r2SCAN+SOC predicts that Al₂GaN₆Y₃ (P3m1) has a mean atomic volume of 14.4 A^3/atom. SevenNet-0 (machine-learned potential) gives CuNiSi₂Ta (I4̄m2) a C11 of 87.33 GPa, a C12 of 310.8 GPa, a C13 of 165.1 GPa, a C33 of 237.4 GPa and a C44 of 34.12 GPa. PET-OMAD-S (machine-learned potential) gives AsB₅N₃P (Imm2) a K_0 of 246 GPa. rVV10 gives C₆N₆O₃ (P6₃/m) (2 GPa) a mean atomic volume of 11.6 A^3/atom.